{"formula": "SnCd4Te5", "sg": "I4/mmm", "xc": "DFT (PBEsol)", "electronic density of states near the Fermi level (within about 0.2 eV) [states/eV per atom]": 0.315, "G_H [GPa]": 24.18, "polycrystalline Young's modulus (Hill) [GPa]": 63.17, "elastic stiffness c11 [GPa]": 84.15, "elastic stiffness c12 [GPa]": 49.36, "elastic stiffness c13 [GPa]": 29.73}
{"formula": "In5PAs2Sb2", "sg": "R3m", "xc": "hybrid DFT (HSE06)", "electronic density of states near the Fermi level (within about 0.2 eV) [states/eV per atom]": 0.027}
{"formula": "InNb3", "sg": "Cmmm", "xc": "DFT (r2SCAN)", "electronic density of states near the Fermi level (within about 0.2 eV) [states/eV per atom]": 0.904, "ħω_p (directional average) [eV]": 5.762, "directionally averaged resistivity–mean free path product [10⁻¹⁶ Ω m²]": 8.225, "energy per atom referenced to the P4/mmm structure [meV per atom]": 74.55}
{"formula": "Ba4SbAs", "sg": "P4/mmm", "case": "with the lattice vectors of Sr4SbAs", "xc": "DFT (PBEsol)", "electronic density of states near the Fermi level (within about 0.2 eV) [states/eV per atom]": 0.721, "ħω_p (directional average) [eV]": 2.364, "in-plane Drude plasma frequency [eV]": 2.387, "intraband plasma frequency ω_p (E ∥ c) [eV]": 2.317, "directionally averaged resistivity–mean free path product [10⁻¹⁶ Ω m²]": 31.81, "basal-plane ρλ [10⁻¹⁶ Ω m²]": 29.69}
{"formula": "Ni4PdSc", "sg": "F-43m", "case": "[110] axis strained uniaxially by -3%", "xc": "DFT (PBEsol)", "electronic density of states near the Fermi level (within about 0.2 eV) [states/eV per atom]": 1.133, "total energy per atom referenced to zero strain [meV per atom]": 8.920, "uniaxial normal stress (compression negative) [GPa]": -7.881}
{"formula": "B19 PdTi", "xc": "DFT (r2SCAN)", "electronic density of states near the Fermi level (within about 0.2 eV) [states/eV per atom]": 1.034, "mean magnitude of the group velocity on the Fermi surface [10⁵ m/s]": 3.186}
{"formula": "Ge5Si2C", "sg": "Cmm2", "case": "at 16 GPa", "xc": "DFT (r2SCAN)", "electronic density of states near the Fermi level (within about 0.2 eV) [states/eV per atom]": 0.032}
{"formula": "TiAg", "sg": "Pm-3m", "xc": "WC", "electronic density of states near the Fermi level (within about 0.2 eV) [states/eV per atom]": 0.939, "mean magnitude of the group velocity on the Fermi surface [10⁵ m/s]": 2.921, "spin polarization near the Fermi level [%]": 4.58, "largest local spin magnetic moment μ_spin [μ_B]": 0.693}
{"formula": "Al4NP2Bi", "sg": "Pmm2", "case": "with the lattice vectors of Ga4NP2Bi", "xc": "hybrid DFT (HSE06)", "electronic density of states near the Fermi level (within about 0.2 eV) [states/eV per atom]": 0.211}
{"formula": "C54-TiSi2", "xc": "AM05", "electronic density of states near the Fermi level (within about 0.2 eV) [states/eV per atom]": 0.363}
{"formula": "Hf4IrAu", "sg": "P4/mmm", "xc": "DFT (PBEsol)", "electronic density of states near the Fermi level (within about 0.2 eV) [states/eV per atom]": 0.504, "G_H [GPa]": 60.08, "polycrystalline Young's modulus (Hill) [GPa]": 160.1, "elastic stiffness c11 [GPa]": 217.7, "elastic stiffness c12 [GPa]": 134.6, "elastic stiffness c13 [GPa]": 134.2}
{"formula": "Ca2Rh3As", "sg": "R-3m", "xc": "TPSS", "electronic density of states near the Fermi level (within about 0.2 eV) [states/eV per atom]": 0.524}
{"formula": "WTaS3Se", "sg": "P3m1", "xc": "rVV10", "electronic density of states near the Fermi level (within about 0.2 eV) [states/eV per atom]": 0.447}
{"formula": "NiAs-type TiSe", "sg": "P63/mmc", "xc": "DFT (PBEsol)", "electronic density of states near the Fermi level (within about 0.2 eV) [states/eV per atom]": 0.560, "mean magnitude of the group velocity on the Fermi surface [10⁵ m/s]": 2.485}
{"formula": "GeSi6C", "sg": "R3m", "case": "+2.4% uniaxial strain along [1-100], other dimensions held", "xc": "r2SCAN+SOC", "electronic density of states near the Fermi level (within about 0.2 eV) [states/eV per atom]": 0.037}
{"formula": "MoCdN2", "sg": "P63mc", "case": "with the lattice vectors of ZnMoN2", "xc": "DFT (r2SCAN)", "electronic density of states near the Fermi level (within about 0.2 eV) [states/eV per atom]": 0.051}
{"formula": "WGe", "sg": "P213", "case": "-3% uniaxial strain along [111]", "xc": "DFT (r2SCAN)", "electronic density of states near the Fermi level (within about 0.2 eV) [states/eV per atom]": 0.573, "total energy per atom referenced to zero strain [meV per atom]": 14.63, "uniaxial normal stress (compression negative) [GPa]": -10.15}
{"formula": "Al3CuHf3Si2", "sg": "P-62m", "xc": "hybrid DFT (HSE06)", "electronic density of states near the Fermi level (within about 0.2 eV) [states/eV per atom]": 0.213}
{"formula": "CuPd2Zn", "sg": "Fm-3m", "case": "with the lattice vectors of MgPd2Cu", "xc": "DFT (r2SCAN)", "electronic density of states near the Fermi level (within about 0.2 eV) [states/eV per atom]": 0.172, "mean magnitude of the group velocity on the Fermi surface [10⁵ m/s]": 9.765}
{"formula": "RhNb", "sg": "P4/mmm", "xc": "DFT-LDA", "electronic density of states near the Fermi level (within about 0.2 eV) [states/eV per atom]": 0.831, "mean magnitude of the group velocity on the Fermi surface [10⁵ m/s]": 5.997}
{"formula": "Ag2Pt4Mg2B", "sg": "I4/mmm", "xc": "DFT (r2SCAN)", "electronic density of states near the Fermi level (within about 0.2 eV) [states/eV per atom]": 0.234}
{"formula": "InAuNi2", "sg": "P4/mmm", "xc": "LDA+SOC", "remark": "doubtful: the average over energy may be far from the value at the Fermi level itself, and can even change the other way", "electronic density of states near the Fermi level (within about 0.2 eV) [states/eV per atom]": 0.325}
{"formula": "NiIrW2", "sg": "Pmm2", "xc": "HISS", "electronic density of states near the Fermi level (within about 0.2 eV) [states/eV per atom]": 0.439, "mean magnitude of the group velocity on the Fermi surface [10⁵ m/s]": 5.879}
{"formula": "NiSn4", "sg": "I4/mmm", "case": "-1.2% biaxial strain in the (001) plane", "xc": "optB88-vdW", "electronic density of states near the Fermi level (within about 0.2 eV) [states/eV per atom]": 0.484, "direction-averaged in-plane stress σ_ip (positive for tension) [GPa]": -1.757}